Calculated properties

With transition-state theory on r2SCAN+rVV10, we obtain for the reaction Si-Si + HBr → Si-Br + H-Si of one molecule with one Si-Si bond in amorphous hydrogenated silicon with 10 at.% hydrogen content (simulated as H12Si108) (one scissile bond of 2.33 Å, chosen for a low-energy TS, Si under attack linked to 4 Si, leaving-group Si linked to 4 Si at 89°, 111° and 134° to the scissile bond) (remark: not checked against measurements; a learned potential made the glass; other bonds change too; some cells of the glass have a lower form; may be several orders of magnitude too high; the attacked bond doesn't fully break; no tunnelling or back reaction) a log10 per-bond rate (s⁻¹, equilibrated with 1 bar of gas, 25 °C) of 7.6.

With HSE06 ΔSCF on r2SCAN+rVV10 geometries, we obtain for a Cl atom (bonded to Hf; accepting 2 H bonds from O) of intact adsorbed HfCl4 on hydroxylated monoclinic HfO2(-111) slab carrying 2.3 terminal OH groups, 2.3 bridging OH groups and 2.3 H2O molecules per square nanometer of surface (coverage = 0.76/nm2) (remark: its lab check passed, but had no case like this; a bond of the surface opens) a Cl 2p3/2 core-level binding energy (CLBE, from the surface's pre-adsorption vacuum level, aligned to one measured peak) of 203.60 eV.

With B2GP-PLYP-D3(BJ)//ωB97X-D3(BJ), we obtain for the gas-phase dissociation SnCl3(hfac) → SnCl3 + hfac (hfac: hexafluoroacetylacetonato) (remark: not checked against measurements) an energy required to break the bond at T = 0 K of 3.21 eV.

Calculations on an O atom (bonded to 2 In and 1 Ga; 3.88 Å from the defect) at interstitial H (charge -1; as H on metal; nearest metals Ga at 1.7 Å, Zn at 1.7 Å, Ga at 2.4 Å, In at 2.9 Å and In at 2.9 Å) in In-Ga-Zn oxide (amorphous, 3:2:1 metal atomic ratio) with DFT-r2SCAN (remark: not checked against measurements; a learned potential made the glass; usually not the lowest form at this charge; without the cell's charged background, about 0.2 eV higher per unit of positive charge; with the core hole its sign may differ) yield an initial-state O 1s core-level shift (CLS) from the mean O binding energy in the defect-free film of -0.53 eV and a change in the atom's initial-state O 1s binding energy on introducing the defect of -0.20 eV.

With HSE06 ΔSCF, we obtain for a Hf atom (bonded to 5 O at 1.95 to 2.12 Å; 4.5 Å from the defect's centre; 1.3 Å into the amorphous HfO2 from the interface) at an O vacancy with added H (charge +3; 0.9 Å into the amorphous HfO2 from the interface) in a stack of a-HfO2-coated a-SiO2 (remark: atoms' shifts narrowly missed their lab check; one small model of the interface; includes a wider rearrangement of the stack; atoms move off their sites; the passivant doesn't stay bonded at the defect; the frozen core made Hf's shifts 21% too large in test molecules) a Hf 4f core-level shift with respect to the mean binding energy in the interior of a-HfO2 without the defect of 1.01 eV.

Calculations on the reaction O-H* + Ti(NMe2)4 → O-Ti(NMe2)3* + HNMe2 (first ligand exchange) on GaN(0001), with OH on three in four of the top Ga atoms and H2O on the rest (1.05 nm² cell) with rev-vdW-DF2//r2SCAN+rVV10 (remark: not checked against measurements; the polar slab has an unscreened field) yield an adsorption energy before reaction, E(adsorbed) − E(separated) of -0.64 eV.

With DFT-r2SCAN, we obtain for P in place of Sc at the Al3Sc(111)/SiC(111) (3C polytype, Si-terminated) coincidence interface (area per solute 1.16 nm², supercell with 4:13 surface cells, rotation angle 13.9°, in-plane strains in SiC of 4.1% and 4.1%) (remark: not checked against measurements; an idealized interface, with no sites tried inside the SiC; the conductor would break within itself first; includes a transfer of charge that parted faces wouldn't have) a surface segregation energy from a substitutional site in bulk Al3Sc to the SiC fracture surface (negative if favorable) of -2.12 eV.

With DFT-r2SCAN, we obtain for the Cu_Ir-N_i pair in Ir (Fm-3m) (separated by 3.20 Å, 2 host atoms adjacent to both, 4 Ir around N, 108-site supercell) a relaxation volume difference ΔΩ_rel (pair minus sum of isolated defects) of 0.1 Å³, a maximum host-atom displacement of 0.24 Å, a q_Bader(Cu) of 0.38 e, a shortest Cu-Ir interatomic distance of 2.71 Å, an off-center displacement of Cu of 0.01 Å and a q_Bader(N) of -0.85 e.

With r2SCAN-D4//ωB97X-D3(BJ), we obtain for the gas-phase dissociation CoCp(CO)(NCMe) → CoCp(CO) + MeCN (NCMe: acetonitrile) (remark: not checked against measurements; a ground state's spin is unsure) an energy required to break the bond at T = 0 K of 0.90 eV.

With PBE0-D3(BJ)/SMD//B3LYP-D4, we obtain for hydrated OH⁻ cleaving the Ge-Ge bond of Ge(OGeH3)2(GeH3)-GeH3, a cluster model of Ge under its native oxide (extra explicit waters: 3, etchant: 1 M, mechanism: associative) (remark: this method missed its lab check) a Gibbs free energy of the reactant complex relative to the separated reactants at 25 °C of 34.1 kJ/mol, a Gibbs free energy of the first transition state (Ge-O bond formation) relative to the separated reactants at 25 °C of 41.9 kJ/mol, a free energy of intermediate 1 (adduct) at 25 °C with respect to the separated reactants of 34.6 kJ/mol, a G(TS2) − G(separated reactants) for the Ge–Ge bond-breaking step at 25 °C of 63.0 kJ/mol, a relative Gibbs energy ΔG of INT2 (bond cleaved, incoming group bound to the central atom, 25 °C, separated reactants as zero) of 51.6 kJ/mol and a G_rel of the 3rd TS (H transfer, T = 25 °C, zero at separated reactants) of 71.8 kJ/mol.

Calculations on IrSi (iridium silicide) (Pnma) (MnP-type, b < a < c, (001)[010] shear, all other stress components relaxed) with RPBE yield a τ_true at shear strain γ = 14% of 12.1 GPa.

Calculations on a Mg–Zn defect pair (Mg_Al–Zn_Al) in α-Al2O3 (charge 0, spin 1, about C1 symmetry, nucleus: Al with 6 O at 1.83 to 2.01 Å, 1.84 Å from the atom with the most spin) with DD-PBE0 on HSE06 geometries yield an aluminum-27 nuclear quadrupole coupling eQV_zz/h of 2.66 MHz and a Voronoi spin population of the atom of -0.008 electrons.

Calculations on a C dopant on an O site in wurtzite OZn (P63mc) (charge state +4, off-site C (interstitial–vacancy-like), free-carrier scattering neglected, defect concentration 1×10²⁰ cm⁻³) with HSE06 (partly with r2SCAN force constants) + T-matrix and Boltzmann transport (remark: the same calculation in r2SCAN missed its lab check on dopants that give free carriers; the defect's scattering is probably a little low; from a small supercell, whose images affect the defect strongly; rough, as an atom is too loosely held to be harmonic; the force constants are rough) yield a mean phonon scattering rate at 1.5 THz due solely to defect-induced IFC changes of 170 ns⁻¹, a mean phonon scattering rate at 2 THz due solely to defect-induced IFC changes of 110 ns⁻¹, a mean phonon scattering rate at 3 THz due solely to defect-induced IFC changes of 180 ns⁻¹ and a mean phonon scattering rate at 4 THz due solely to defect-induced IFC changes of 170 ns⁻¹.

With one-shot HSE06 on r2SCAN+rVV10 orbitals and geometries, we obtain for an unsupported (110) nanosheet comprising 6 cationic layers of t-ZrO2 (P42/nmc) (reference cell for hkl: 3.6 × 3.6 × 5.2 Å, adsorbate loading per face: 1 HCl per 26 Å²) (remark: not checked against measurements; the bare film is only metastable; it may have no barrier to the lower form; sensitive to the arrangement of H; only metastable) an ionisation energy change ΔIE from the bare film (bulk band-edge reference, two-face average) of -0.25 eV.

With r2SCAN+rVV10//rev-vdW-DF2, we obtain for CH3N(CH2)CH3(ads) → CH3N(CH)CH3(ads) + H(ads) on Al-terminated D023-ZrAl3(110) (remark: not checked against measurements) a reaction energy E_rxn, non-interacting separate adsorbates of 0.88 eV.

With DFT-HSE06, we obtain for an As vacancy near the interface of Al2O3 on As-terminated In0.5Ga0.5As(001) (3.8 Å into the In0.5Ga0.5As from interface 1, the upper As-terminated (001) face of In0.5Ga0.5As against Al2O3, at a site bonded to 2 Ga + 2 In) (remark: one site in one model; this method missed its lab check) a one third of the trace of the 69Ga hyperfine tensor A, atom with the most spin, charge state -2 of 969.3 MHz.

Calculations on the removal of one surface atom as SiBr4(g) on Si(111) slab with Br surface coverage of 7.8 atoms per square nanometre, built from the bare (2×2) surface with adatoms and rest atoms (periodic surface cell, 1.53 nm² in area) with r2SCAN+rVV10 (remark: not checked against measurements; a rebuilt layer, which a real surface needn't reach; an upper bound) yield a removal energy at the easiest site found, with any ligands taken from the surface of 4.58 eV.

With r2SCAN+rVV10, we obtain for wurtzite AlN:O with 6.25% anion-site substitution and 2.08% of cation sites vacant for charge compensation ((0001) film at +2% biaxial strain, Al47N45O3 cell, uniform polarization reversal through the layered hexagonal structure) (remark: not checked against measurements) a barrier height for polarization switching of 260.4 meV per formula unit and a reaction energy of polarization switching, E_final − E_initial, without dopant rearrangement of 0.0 meV per formula unit.

With PBE0-D3(BJ)/SMD//B3LYP-D4 with no outer waters and a literature proton hydration energy, we obtain for the aqueous half-reaction [Cu(NO3)3(H2O)2]⁻ + e⁻ ⇌ [Cu(NO3)3]²⁻ + 2 H2O (ligand, in any protonation state: nitrate) (remark: the same calculation in ωB97M-V/SMD missed its lab check; the method's mean absolute error on like measurements is 0.38 V) a standard electrode potential relative to the standard hydrogen electrode (SHE) of 0.31 V.

Calculations on the reaction O-ZrI3* + H2O → O-ZrI2(OH)* + HI (co-reactant's ligand exchange; following O-H* + ZrI4 → O-ZrI3* + HI; the grafted Zr is bonded to one O and one OH of the surface) on OH-terminated α-cristobalite SiO2(101) with 4.9 OH nm⁻² as single silanols (simulation box cross-sectional area: 1.63 nm2) with HSE06-D3(BJ)//r2SCAN+rVV10 with a ωB97M-V cluster correction (remark: not checked against measurements; includes a rearrangement of the surface) yield an E(pre-reaction complex) − E(surface) − E(gas-phase reactant) of -1.06 eV.

Calculations on a Si atom (bonded to O and 3 C) of intact adsorbed SiMe3(OMe) on clean C54 TiSi2(001) surface (coverage = 0.64/nm2) with RPBE ΔSCF on r2SCAN+rVV10 geometries (remark: its lab check passed, but had no case like this; the thin slab distorts; the surface is metastable, as it has a lower form; at best metastable, as a reacted form is lower; a bond of the surface opens; the hole is probably overscreened in this small cell) yield an EB(Si 2p3/2) (EF = 0, calibrated to one experimental line) of 102.23 eV and a ΔBE(Si 2p3/2) vs. the substrate peak of 3.15 eV.

Calculations on a Hf–Hf defect pair (Hf_Al–Hf_Al) in wurtzite AlN (charge -2, atom: Hf with 5 N at 2.04 to 2.86 Å, part of the defect) with r2SCAN ΔSCF (remark: such values missed their lab check, which had only other elements; the frozen core may make Hf's shifts 10 to 20% too large) yield a Hf 4f core-level binding energy shift relative to substitutional Hf on the Al site in charge state +1 of -3.99 eV, an initial-state contribution to the Hf 4f core-level shift relative to substitutional Hf on the Al site in charge state +1 of -3.33 eV and a final-state relaxation contribution to the Hf 4f BE shift (reference: Hf on the Al sublattice at charge +1) of -0.66 eV.

With PBE0-D3(BJ)/SMD//B3LYP-D4, we obtain for Si–O bond cleavage in Si(OH)F2-OSiH3 (a cluster model of SiO2) by H3PO4 in aqueous solution (extra explicit waters: 2, etchant: 1 M, mechanism: associative) (remark: this method missed its lab check) a Gibbs free energy of activation ΔG‡ at 25 °C for the greatest climb from the reactants or any previously reached minimum of 45.9 kJ/mol and a log10 of the pseudo-first-order Eyring rate constant per bond in s⁻¹ at 25 °C and 1 mol/L etchant of 4.8.

Calculations on a short-circuited TiN(111)/Hf0.5Zr0.5O2(001)/TiN(111) capacitor with a polar Pca2_1 film and Ti-terminated electrodes (8 cation planes thick, ordered alloy, rock-salt TiN strained to fit the film, abrupt single-domain model, polarization counted from cubic fluorite, with 1/2 O added for each outermost cation at its top interface, at the top electrode) with TASK on r2SCAN+rVV10 geometries (remark: the same calculation in r2SCAN+rVV10 missed its lab check; electrons in the film probably pin an interface's barrier; includes any change in the interface's bonding) yield an electron barrier with polarization pointing away from the electrode minus that with it pointing toward the electrode of 0.35 eV.